Compound  Space group  Case  Method  Remark  Result
Ti2AlC  R-3m  -  PET-OMat-S (machine-learned potential)  -  average volume per atom 14.1 Å³ per atom
Mo2WAl9  #69  -  SCAN  -  enthalpy of formation -0.24 eV/atom
VNi6Bi  #123  -  DFT (LDA)  -  average volume per atom 11.8 Å³ per atom
CaMgTe2  #166  -  MGGAC  -  directional harmonic mean hole mass ⟨1/mh*⟩⁻¹ 0.429 mₑ
CaTlO6Cl  #149  -  DFT (LDA)  -  lowest optical-branch frequency at the BZ center (negative for an imaginary mode) -53.29 cm⁻¹
Sc2PBi  #194  +1.5% biaxial strain in the (11-20) plane, other dimensions held  PET-OMAD-S (machine-learned potential)  -  lowest optical-branch frequency at the BZ center (negative for an imaginary mode) 48.85 cm⁻¹
MgYScPd2  #119  -  DFT-HSE06  -  average volume per atom 21.2 Å³ per atom
CsLi2F3  #139  -  DFT-HSE06  -  calculated band gap 9.26 eV
BaPtAs2  #10  -  DFT-r2SCAN  -  enthalpy of formation -0.99 eV/atom
In4NAs2Sb  #160  -  DFT-HSE06  -  enthalpy of formation 0.02 eV/atom
BaTe  Pm-3m  -  DFT-HSE06  without LO-TO splitting  top zone-centre optical mode 68 cm⁻¹
SrSnS2  #8  -  PET-MAD-S 1.6 (machine-learned potential)  -  average volume per atom 26.9 Å³ per atom